Relaxed structures from a DFT study of V on Pd's site at the 1/2⟨110⟩ edge dislocation in Pd (Fm-3m)

They can include metastable forms and reference structures, such as a clean host or a free molecule. Learned potentials proposed many of the starting structures, and made any amorphous part.

The defect in the dipole's cell (Pd743V), relaxed in PBEsol with the first 504 atoms held:
744
Lattice="42.7653 0 0 0.0709 26.8455 2.3746 0 0 9.4982" pbc="T T T"
Pd 19.952 1.072 0.744
Pd 17.099 1.223 0.717
Pd 42.672 1.163 0.729
Pd 2.759 1.301 0.702
Pd 5.615 1.403 0.681
Pd 8.49 1.445 0.675
Pd 11.375 1.429 0.677
Pd 14.242 1.353 0.69
Pd 28.56 7.422 0.691
Pd 31.296 7.415 0.692
Pd 34.032 7.45 0.688
Pd 25.825 7.469 0.686
Pd 36.768 7.527 0.678
Pd 23.094 7.56 0.677
Pd 17.703 7.836 0.699
Pd 2.09 7.926 0.721
Pd 34.149 0.783 0.792
Pd 36.985 0.884 0.775
Pd 39.826 1.018 0.753
Pd 15.075 7.994 0.783
Pd 4.701 8.055 0.832
Pd 12.482 8.064 0.921
Pd 9.889 8.043 1.013
Pd 7.291 8.064 0.969
Pd 1.243 3.424 1.444
Pd 15.761 3.484 1.424
Pd 4.111 3.552 1.403
Pd 7.01 3.616 1.367
Pd 9.948 3.619 1.358
Pd 12.875 3.589 1.381
Pd 29.904 2.946 1.537
Pd 27.099 2.981 1.532
Pd 32.707 2.965 1.535
Pd 35.514 3.035 1.523
Pd 24.288 3.066 1.517
Pd 38.33 3.146 1.502
Pd 21.464 3.19 1.493
Pd 18.623 3.336 1.463
Pd 41.16 3.28 1.475
Pd 32.646 9.678 1.485
Pd 35.349 9.732 1.488
Pd 38.043 9.832 1.492
Pd 19.187 10.027 1.525
Pd 40.721 9.968 1.505
Pd 0.616 10.122 1.538
Pd 16.535 10.191 1.566
Pd 3.267 10.27 1.586
Pd 5.924 10.349 1.65
Pd 13.882 10.313 1.624
Pd 37.923 16.639 1.573
Pd 40.577 16.795 1.613
Pd 0.483 16.94 1.633
Pd 3.171 17.056 1.639
Pd 5.872 17.128 1.643
Pd 11.281 17.143 1.644
Pd 13.982 17.092 1.639
Pd 8.577 17.154 1.645
Pd 11.226 10.348 1.686
Pd 8.577 10.352 1.699
Pd 8.475 5.786 1.98
Pd 11.438 5.781 2
Pd 14.426 5.729 2.107
Pd 5.493 5.775 2.059
Pd 39.642 5.413 2.242
Pd 20.17 5.457 2.229
Pd 42.453 5.544 2.21
Pd 17.334 5.599 2.187
Pd 2.546 5.68 2.16
Pd 25.754 5.236 2.28
Pd 28.529 5.183 2.29
Pd 31.3 5.176 2.292
Pd 34.073 5.216 2.284
Pd 22.97 5.331 2.259
Pd 36.852 5.298 2.267
Pd 36.66 12.037 2.307
Pd 39.332 12.167 2.324
Pd 41.996 12.32 2.348
Pd 4.317 26.004 2.342
Pd 12.827 26.043 2.337
Pd 7.152 26.075 2.332
Pd 9.99 26.089 2.332
Pd 1.894 12.47 2.375
Pd 15.253 12.525 2.39
Pd 4.564 12.58 2.404
Pd 7.238 12.622 2.434
Pd 9.909 12.623 2.443
Pd 12.581 12.602 2.422
Pd 39.099 18.989 2.442
Pd 4.473 19.346 2.444
Pd 7.209 19.397 2.438
Pd 9.945 19.406 2.438
Pd 12.681 19.374 2.441
Pd 35.701 25.475 2.435
Pd 38.553 25.603 2.409
Pd 41.402 25.748 2.385
Pd 1.48 25.888 2.362
Pd 15.665 25.943 2.352
Pd 41.786 19.131 2.461
Pd 1.74 19.254 2.455
Pd 9.933 1.444 3.05
Pd 21.734 7.62 3.048
Pd 38.132 7.58 3.047
Pd 40.849 7.706 3.042
Pd 38.405 0.949 3.139
Pd 18.526 1.148 3.105
Pd 41.248 1.09 3.115
Pd 1.333 1.235 3.09
Pd 15.671 1.293 3.078
Pd 4.186 1.359 3.065
Pd 7.05 1.432 3.051
Pd 12.811 1.399 3.056
Pd 27.192 7.44 3.064
Pd 29.928 7.414 3.066
Pd 32.664 7.428 3.065
Pd 24.458 7.51 3.056
Pd 35.4 7.484 3.058
Pd 0.767 7.849 3.065
Pd 19.036 7.759 3.056
Pd 16.382 7.917 3.107
Pd 3.401 8 3.143
Pd 37.971 14.367 3.131
Pd 32.732 0.751 3.17
Pd 35.567 0.828 3.159
Pd 13.777 8.047 3.224
Pd 40.634 14.519 3.158
Pd 0.533 14.671 3.181
Pd 3.207 14.797 3.197
Pd 13.942 14.833 3.203
Pd 5.89 14.87 3.212
Pd 8.575 14.893 3.223
Pd 11.259 14.882 3.219
Pd 3.027 21.535 3.233
Pd 5.805 21.612 3.218
Pd 8.577 21.646 3.212
Pd 11.348 21.633 3.215
Pd 14.124 21.575 3.226
Pd 5.997 8.076 3.279
Pd 37.345 21.156 3.336
Pd 40.196 21.293 3.289
Pd 0.238 21.423 3.258
Pd 8.589 8.047 3.383
Pd 11.187 8.053 3.356
Pd 8.476 3.621 3.733
Pd 11.417 3.611 3.74
Pd 17.194 3.412 3.819
Pd 42.581 3.352 3.835
Pd 2.674 3.493 3.799
Pd 14.322 3.546 3.776
Pd 5.555 3.595 3.758
Pd 31.305 2.949 3.912
Pd 25.695 3.018 3.901
Pd 28.502 2.957 3.91
Pd 34.11 2.994 3.905
Pd 22.878 3.124 3.88
Pd 36.921 3.086 3.888
Pd 39.743 3.211 3.863
Pd 20.046 3.261 3.853
Pd 33.998 9.699 3.861
Pd 36.698 9.776 3.864
Pd 39.384 9.897 3.871
Pd 42.053 10.044 3.894
Pd 17.86 10.109 3.918
Pd 1.941 10.2 3.935
Pd 4.595 10.321 3.991
Pd 12.553 10.34 4.032
Pd 15.209 10.262 3.968
Pd 39.249 16.718 3.97
Pd 41.91 16.87 4
Pd 1.825 17.003 4.012
Pd 4.52 17.098 4.015
Pd 7.224 17.146 4.019
Pd 12.632 17.124 4.016
Pd 9.929 17.153 4.02
Pd 41.49 23.557 4.024
Pd 1.553 23.69 3.998
Pd 15.594 23.741 3.99
Pd 4.367 23.796 3.978
Pd 12.782 23.831 3.973
Pd 7.174 23.86 3.968
Pd 9.977 23.872 3.967
Pd 9.901 10.349 4.076
Pd 7.252 10.355 4.055
Pd 38.644 23.414 4.054
Pd 6.989 5.788 4.382
Pd 9.954 5.783 4.352
Pd 12.933 5.767 4.423
Pd 4.006 5.738 4.491
Pd 15.892 5.67 4.529
Pd 24.363 5.279 4.645
Pd 21.572 5.391 4.62
Pd 38.245 5.352 4.63
Pd 18.758 5.527 4.585
Pd 41.043 5.477 4.601
Pd 1.108 5.613 4.563
Pd 27.142 5.204 4.661
Pd 29.914 5.174 4.666
Pd 32.686 5.19 4.664
Pd 35.461 5.252 4.652
Pd 35.319 11.989 4.675
Pd 37.998 12.097 4.69
Pd 40.665 12.242 4.71
Pd 0.562 12.397 4.736
Pd 42.824 25.82 4.747
Pd 17.086 25.878 4.738
Pd 2.899 25.951 4.726
Pd 5.735 26.046 4.71
Pd 14.246 25.999 4.718
Pd 8.571 26.089 4.706
Pd 11.409 26.073 4.708
Pd 3.228 12.533 4.763
Pd 16.587 12.46 4.75
Pd 5.901 12.609 4.794
Pd 8.574 12.625 4.817
Pd 11.244 12.617 4.81
Pd 13.917 12.572 4.78
Pd 37.772 18.913 4.79
Pd 40.437 19.062 4.831
Pd 0.378 19.195 4.834
Pd 3.105 19.305 4.824
Pd 14.048 19.342 4.819
Pd 5.841 19.377 4.815
Pd 8.577 19.406 4.812
Pd 11.313 19.395 4.813
Pd 37.128 25.535 4.797
Pd 39.978 25.675 4.771
Pd 5.615 1.403 5.43
Pd 8.49 1.445 5.424
Pd 11.375 1.429 5.426
Pd 14.242 1.353 5.44
Pd 28.56 7.422 5.44
Pd 31.296 7.415 5.441
Pd 34.032 7.45 5.437
Pd 25.825 7.469 5.435
Pd 36.768 7.527 5.427
Pd 23.094 7.56 5.426
Pd 39.493 7.641 5.417
Pd 20.381 7.686 5.423
Pd 17.703 7.836 5.448
Pd 42.196 7.776 5.423
Pd 34.149 0.783 5.541
Pd 36.985 0.884 5.524
Pd 39.826 1.018 5.502
Pd 19.952 1.072 5.493
Pd 17.099 1.223 5.466
Pd 42.672 1.163 5.478
Pd 2.759 1.301 5.452
Pd 2.09 7.926 5.47
Pd 15.075 7.994 5.532
Pd 36.638 14.301 5.492
Pd 39.303 14.441 5.519
Pd 41.965 14.597 5.545
Pd 4.701 8.055 5.581
Pd 1.869 14.739 5.564
Pd 4.548 14.841 5.579
Pd 15.282 14.788 5.569
Pd 7.233 14.886 5.593
Pd 9.917 14.891 5.597
Pd 12.601 14.864 5.586
Pd 41.603 21.359 5.647
Pd 1.634 21.482 5.619
Pd 4.417 21.579 5.599
Pd 7.191 21.635 5.588
Pd 9.963 21.645 5.587
Pd 12.735 21.609 5.594
Pd 7.291 8.064 5.718
Pd 12.482 8.064 5.67
Pd 38.778 21.224 5.683
Pd 9.889 8.043 5.763
Pd 7.01 3.616 6.116
Pd 9.948 3.619 6.107
Pd 12.875 3.589 6.13
Pd 21.464 3.19 6.242
Pd 18.623 3.336 6.212
Pd 41.16 3.28 6.225
Pd 1.243 3.424 6.193
Pd 15.761 3.484 6.173
Pd 4.111 3.552 6.153
Pd 32.646 9.678 6.234
Pd 35.349 9.732 6.237
Pd 38.043 9.832 6.241
Pd 29.904 2.946 6.286
Pd 27.099 2.981 6.281
Pd 32.707 2.965 6.284
Pd 35.514 3.035 6.272
Pd 24.288 3.066 6.266
Pd 38.33 3.146 6.251
Pd 19.187 10.027 6.274
Pd 40.721 9.968 6.254
Pd 0.616 10.122 6.287
Pd 16.535 10.191 6.316
Pd 3.267 10.27 6.336
Pd 37.923 16.639 6.322
Pd 5.771 23.834 6.346
Pd 8.575 23.873 6.341
Pd 11.379 23.858 6.343
Pd 5.924 10.349 6.399
Pd 11.226 10.348 6.435
Pd 13.882 10.313 6.373
Pd 8.577 10.352 6.448
Pd 40.577 16.795 6.362
Pd 0.483 16.94 6.382
Pd 3.171 17.056 6.388
Pd 5.872 17.128 6.392
Pd 11.281 17.143 6.393
Pd 13.982 17.092 6.388
Pd 8.577 17.154 6.395
Pd 37.213 23.344 6.448
Pd 40.069 23.486 6.413
Pd 0.141 23.626 6.385
Pd 2.961 23.748 6.362
Pd 14.187 23.792 6.355
Pd 8.475 5.786 6.729
Pd 11.438 5.781 6.749
Pd 5.493 5.775 6.808
Pd 17.334 5.599 6.937
Pd 2.546 5.68 6.909
Pd 14.426 5.729 6.856
Pd 25.754 5.236 7.029
Pd 28.529 5.183 7.039
Pd 31.3 5.176 7.041
Pd 34.073 5.216 7.034
Pd 22.97 5.331 7.008
Pd 36.852 5.298 7.016
Pd 39.642 5.413 6.991
Pd 20.17 5.457 6.978
Pd 42.453 5.544 6.959
Pd 36.66 12.037 7.057
Pd 39.332 12.167 7.073
Pd 41.996 12.32 7.097
Pd 1.894 12.47 7.124
Pd 15.253 12.525 7.139
Pd 41.402 25.748 7.134
Pd 1.48 25.888 7.111
Pd 15.665 25.943 7.102
Pd 4.317 26.004 7.091
Pd 12.827 26.043 7.086
Pd 7.152 26.075 7.082
Pd 9.99 26.089 7.081
Pd 4.564 12.58 7.153
Pd 7.238 12.622 7.183
Pd 9.909 12.623 7.192
Pd 12.581 12.602 7.171
Pd 39.099 18.989 7.191
Pd 41.786 19.131 7.21
Pd 1.74 19.254 7.204
Pd 4.473 19.346 7.193
Pd 7.209 19.397 7.187
Pd 9.945 19.406 7.187
Pd 12.681 19.374 7.19
Pd 35.701 25.475 7.185
Pd 38.553 25.603 7.159
Pd 1.333 1.235 7.839
Pd 15.671 1.293 7.827
Pd 4.186 1.359 7.814
Pd 7.05 1.432 7.799
Pd 9.933 1.444 7.799
Pd 12.811 1.399 7.805
Pd 27.192 7.44 7.813
Pd 29.928 7.414 7.815
Pd 32.664 7.428 7.814
Pd 24.458 7.51 7.805
Pd 35.4 7.484 7.807
Pd 21.734 7.62 7.797
Pd 38.132 7.58 7.796
Pd 40.849 7.706 7.791
Pd 0.767 7.849 7.814
Pd 19.036 7.759 7.804
Pd 32.732 0.751 7.919
Pd 35.567 0.828 7.908
Pd 38.405 0.949 7.887
Pd 18.526 1.148 7.854
Pd 41.248 1.09 7.864
Pd 16.382 7.917 7.856
Pd 3.401 8 7.892
Pd 37.971 14.367 7.88
Pd 40.634 14.519 7.907
Pd 0.533 14.671 7.93
Pd 3.207 14.797 7.946
Pd 13.777 8.047 7.973
Pd 5.997 8.076 8.028
Pd 13.942 14.833 7.953
Pd 5.89 14.87 7.961
Pd 8.575 14.893 7.972
Pd 11.259 14.883 7.968
Pd 40.196 21.293 8.038
Pd 0.238 21.423 8.007
Pd 3.027 21.535 7.982
Pd 5.805 21.612 7.967
Pd 8.577 21.646 7.961
Pd 11.348 21.633 7.964
Pd 14.124 21.575 7.975
Pd 8.589 8.047 8.132
Pd 11.187 8.053 8.105
Pd 37.345 21.156 8.085
Pd 2.674 3.493 8.548
Pd 14.322 3.546 8.525
Pd 5.555 3.595 8.507
Pd 8.476 3.621 8.482
Pd 11.417 3.611 8.489
Pd 22.878 3.124 8.629
Pd 36.921 3.086 8.637
Pd 39.743 3.211 8.612
Pd 20.046 3.261 8.602
Pd 17.194 3.412 8.568
Pd 42.581 3.352 8.584
Pd 33.998 9.699 8.61
Pd 36.698 9.776 8.613
Pd 39.384 9.897 8.62
Pd 42.053 10.044 8.642
Pd 31.305 2.949 8.66
Pd 25.695 3.018 8.65
Pd 28.502 2.957 8.659
Pd 34.11 2.994 8.654
Pd 17.86 10.109 8.667
Pd 1.941 10.2 8.684
Pd 4.595 10.321 8.74
Pd 15.209 10.262 8.717
Pd 39.249 16.718 8.719
Pd 41.91 16.87 8.749
Pd 1.553 23.69 8.748
Pd 15.594 23.741 8.739
Pd 4.367 23.796 8.727
Pd 12.782 23.831 8.722
Pd 7.174 23.86 8.717
Pd 9.977 23.872 8.716
Pd 9.901 10.349 8.825
Pd 12.553 10.34 8.781
Pd 7.252 10.355 8.804
Pd 1.825 17.003 8.761
Pd 4.52 17.098 8.764
Pd 7.224 17.146 8.768
Pd 12.632 17.124 8.765
Pd 9.929 17.153 8.769
Pd 38.644 23.414 8.804
Pd 41.49 23.557 8.773
Pd 6.989 5.788 9.131
Pd 9.954 5.783 9.101
Pd 4.006 5.738 9.24
Pd 12.933 5.767 9.172
Pd 18.758 5.527 9.334
Pd 1.108 5.613 9.312
Pd 15.892 5.67 9.278
Pd 27.142 5.204 9.41
Pd 29.914 5.174 9.415
Pd 32.686 5.19 9.413
Pd 24.363 5.279 9.394
Pd 35.461 5.252 9.401
Pd 21.572 5.391 9.368
Pd 38.245 5.352 9.379
Pd 41.043 5.477 9.35
Pd 35.319 11.989 9.424
Pd 37.998 12.097 9.438
Pd 40.665 12.242 9.459
Pd 0.562 12.397 9.485
Pd 3.228 12.533 9.512
Pd 16.587 12.46 9.499
Pd 5.901 12.609 9.543
Pd 13.917 12.572 9.529
Pd 37.772 18.913 9.539
Pd 37.128 25.535 9.546
Pd 39.978 25.675 9.52
Pd 42.824 25.82 9.496
Pd 17.086 25.878 9.487
Pd 2.899 25.951 9.474
Pd 5.735 26.046 9.459
Pd 14.246 25.999 9.467
Pd 8.571 26.089 9.455
Pd 11.409 26.073 9.457
Pd 8.574 12.625 9.566
Pd 11.244 12.617 9.559
Pd 40.437 19.062 9.58
Pd 0.378 19.195 9.583
Pd 3.105 19.305 9.573
Pd 14.048 19.342 9.568
Pd 5.841 19.377 9.564
Pd 8.577 19.406 9.561
Pd 11.313 19.395 9.562
Pd 39.493 7.641 10.166
Pd 20.381 7.686 10.172
Pd 42.196 7.776 10.172
Pd 36.638 14.301 10.241
Pd 39.303 14.441 10.268
Pd 41.965 14.597 10.294
Pd 1.869 14.739 10.313
Pd 4.548 14.841 10.328
Pd 15.282 14.788 10.318
Pd 7.233 14.886 10.342
Pd 9.917 14.891 10.346
Pd 12.601 14.864 10.335
Pd 4.417 21.579 10.348
Pd 7.191 21.635 10.337
Pd 9.963 21.645 10.336
Pd 12.735 21.609 10.343
Pd 38.778 21.224 10.432
Pd 41.603 21.359 10.396
Pd 1.634 21.482 10.368
Pd 0.141 23.626 11.134
Pd 2.961 23.748 11.111
Pd 5.771 23.834 11.095
Pd 14.187 23.792 11.104
Pd 8.575 23.873 11.09
Pd 11.379 23.858 11.092
Pd 37.213 23.344 11.197
Pd 40.069 23.486 11.162
Pd 28.473 0.739 0.795
Pd 31.311 0.733 0.796
Pd 25.64 0.803 0.787
Pd 22.803 0.924 0.766
Pd 27.237 9.696 1.487
Pd 29.94 9.667 1.484
Pd 24.539 9.765 1.493
Pd 21.854 9.878 1.502
Pd 27.301 16.522 1.466
Pd 32.608 16.467 1.456
Pd 35.269 16.51 1.519
Pd 24.673 16.604 1.53
Pd 22.014 16.706 1.583
Pd 19.352 16.856 1.617
Pd 16.675 16.993 1.631
Pd 28.586 18.8 2.125
Pd 31.246 18.767 2.127
Pd 33.856 18.747 2.244
Pd 28.609 11.942 2.281
Pd 31.292 11.929 2.279
Pd 25.925 11.992 2.296
Pd 33.978 11.957 2.292
Pd 23.247 12.085 2.313
Pd 20.579 12.224 2.334
V 26.062 18.678 2.252
Pd 17.918 12.384 2.361
Pd 36.457 18.837 2.373
Pd 23.56 18.916 2.385
Pd 20.848 19.045 2.442
Pd 15.414 19.298 2.448
Pd 27.076 25.396 2.447
Pd 29.951 25.371 2.449
Pd 24.223 25.5 2.424
Pd 21.36 25.657 2.399
Pd 18.509 25.805 2.374
Pd 18.134 19.185 2.455
Pd 32.836 25.394 2.451
Pd 21.379 0.995 3.129
Pd 27.288 14.232 3.071
Pd 29.958 14.202 3.056
Pd 32.629 14.201 3.07
Pd 24.615 14.301 3.103
Pd 35.302 14.25 3.102
Pd 21.946 14.42 3.136
Pd 29.893 0.73 3.171
Pd 27.055 0.766 3.167
Pd 24.221 0.86 3.151
Pd 19.285 14.58 3.164
Pd 16.62 14.728 3.186
Pd 16.909 21.474 3.246
Pd 22.552 21.204 3.311
Pd 19.712 21.344 3.271
Pd 25.523 20.952 3.37
Pd 34.413 21.052 3.43
Pd 31.431 21.035 3.518
Pd 28.496 21.057 3.519
Pd 25.993 16.537 3.838
Pd 28.647 16.485 3.807
Pd 31.289 16.47 3.806
Pd 25.887 9.723 3.863
Pd 28.588 9.677 3.858
Pd 31.293 9.668 3.858
Pd 23.194 9.815 3.869
Pd 20.518 9.949 3.885
Pd 33.942 16.477 3.861
Pd 23.324 16.609 3.926
Pd 36.598 16.567 3.923
Pd 20.675 16.774 3.975
Pd 18.012 16.927 4.001
Pd 15.329 17.048 4.011
Pd 21.266 23.466 4.037
Pd 18.421 23.613 4.012
Pd 27.004 23.201 4.121
Pd 29.954 23.209 4.148
Pd 32.886 23.208 4.133
Pd 24.145 23.288 4.061
Pd 35.779 23.281 4.094
Pd 27.341 18.791 4.482
Pd 29.955 18.784 4.474
Pd 32.557 18.752 4.546
Pd 29.95 11.931 4.652
Pd 32.635 11.938 4.659
Pd 24.585 12.024 4.678
Pd 27.266 11.957 4.662
Pd 21.911 12.145 4.698
Pd 19.248 12.304 4.723
Pd 24.78 18.776 4.696
Pd 35.153 18.776 4.688
Pd 22.165 18.962 4.786
Pd 19.491 19.116 4.824
Pd 16.777 19.246 4.828
Pd 25.643 25.443 4.811
Pd 28.508 25.382 4.825
Pd 31.4 25.38 4.828
Pd 34.272 25.427 4.82
Pd 22.795 25.574 4.781
Pd 19.936 25.729 4.76
Pd 28.622 14.206 5.434
Pd 31.293 14.196 5.434
Pd 28.474 0.739 5.545
Pd 31.312 0.732 5.546
Pd 25.639 0.808 5.537
Pd 22.8 0.927 5.516
Pd 25.949 14.243 5.46
Pd 33.966 14.217 5.461
Pd 23.278 14.339 5.495
Pd 20.617 14.499 5.527
Pd 17.955 14.659 5.551
Pd 18.31 21.412 5.633
Pd 15.516 21.529 5.61
Pd 24.015 21.113 5.708
Pd 35.892 21.095 5.75
Pd 21.13 21.272 5.661
Pd 26.992 21.043 5.855
Pd 29.953 21.037 5.909
Pd 32.915 21.032 5.86
Pd 27.237 9.691 6.234
Pd 29.941 9.666 6.231
Pd 24.538 9.759 6.24
Pd 21.853 9.876 6.25
Pd 27.311 16.487 6.19
Pd 29.965 16.471 6.17
Pd 32.614 16.466 6.204
Pd 24.655 16.536 6.267
Pd 35.27 16.51 6.269
Pd 22.007 16.692 6.329
Pd 19.351 16.856 6.366
Pd 16.676 16.994 6.382
Pd 22.705 23.382 6.418
Pd 19.845 23.539 6.397
Pd 17.007 23.68 6.374
Pd 28.477 23.202 6.515
Pd 31.424 23.201 6.519
Pd 34.337 23.234 6.491
Pd 25.566 23.254 6.475
Pd 28.663 18.767 6.86
Pd 31.263 18.766 6.874
Pd 28.607 11.933 7.03
Pd 31.293 11.927 7.028
Pd 25.924 11.974 7.047
Pd 33.978 11.957 7.042
Pd 33.855 18.746 6.993
Pd 26.076 18.762 6.999
Pd 23.247 12.076 7.064
Pd 20.58 12.223 7.084
Pd 17.919 12.386 7.111
Pd 36.457 18.837 7.122
Pd 23.482 18.879 7.143
Pd 21.366 25.652 7.143
Pd 18.512 25.804 7.122
Pd 20.837 19.045 7.194
Pd 18.14 19.186 7.205
Pd 15.415 19.299 7.198
Pd 27.074 25.408 7.196
Pd 29.954 25.372 7.2
Pd 32.839 25.395 7.201
Pd 24.217 25.51 7.173
Pd 27.284 14.211 7.817
Pd 29.957 14.19 7.804
Pd 32.628 14.2 7.82
Pd 29.892 0.726 7.919
Pd 27.057 0.763 7.917
Pd 24.223 0.86 7.903
Pd 21.378 0.998 7.879
Pd 24.612 14.283 7.855
Pd 35.302 14.251 7.852
Pd 21.95 14.42 7.889
Pd 19.289 14.583 7.915
Pd 16.621 14.73 7.935
Pd 19.714 21.347 8.021
Pd 16.91 21.474 7.995
Pd 25.462 21.074 8.144
Pd 22.552 21.204 8.054
Pd 34.411 21.051 8.179
Pd 28.455 21.018 8.272
Pd 31.427 21.028 8.269
Pd 28.637 16.458 8.547
Pd 25.886 9.721 8.614
Pd 28.587 9.673 8.608
Pd 31.293 9.666 8.607
Pd 23.194 9.813 8.62
Pd 20.518 9.948 8.634
Pd 25.98 16.498 8.603
Pd 31.284 16.465 8.556
Pd 33.939 16.477 8.611
Pd 23.338 16.624 8.682
Pd 36.597 16.566 8.672
Pd 20.687 16.781 8.727
Pd 18.019 16.93 8.751
Pd 15.331 17.049 8.759
Pd 24.126 23.326 8.823
Pd 35.778 23.281 8.844
Pd 21.268 23.468 8.783
Pd 18.422 23.614 8.759
Pd 27.011 23.2 8.877
Pd 29.945 23.192 8.89
Pd 32.883 23.206 8.883
Pd 29.961 18.768 9.238
Pd 27.369 18.719 9.303
Pd 32.559 18.749 9.303
Pd 29.951 11.923 9.401
Pd 32.635 11.937 9.408
Pd 24.584 12.029 9.431
Pd 27.266 11.956 9.412
Pd 21.911 12.144 9.447
Pd 35.154 18.776 9.438
Pd 19.249 12.305 9.471
Pd 24.819 18.84 9.512
Pd 22.789 25.584 9.535
Pd 19.936 25.73 9.508
Pd 22.178 18.976 9.554
Pd 19.496 19.12 9.581
Pd 16.779 19.246 9.576
Pd 25.648 25.445 9.563
Pd 28.51 25.374 9.573
Pd 31.396 25.375 9.575
Pd 34.271 25.426 9.57
Pd 28.62 14.206 10.183
Pd 31.289 14.195 10.184
Pd 33.964 14.218 10.21
Pd 25.95 14.261 10.214
Pd 23.282 14.358 10.248
Pd 20.62 14.502 10.276
Pd 17.956 14.659 10.3
Pd 21.123 21.281 10.413
Pd 18.307 21.413 10.382
Pd 15.515 21.529 10.358
Pd 35.893 21.095 10.498
Pd 23.982 21.166 10.462
Pd 26.946 20.945 10.617
Pd 29.955 21.031 10.646
Pd 32.915 21.033 10.609
Pd 29.953 16.478 10.923
Pd 19.838 23.543 11.148
Pd 17.005 23.68 11.123
Pd 25.582 23.227 11.227
Pd 34.335 23.234 11.239
Pd 22.688 23.4 11.181
Pd 28.465 23.182 11.254
Pd 31.416 23.199 11.266
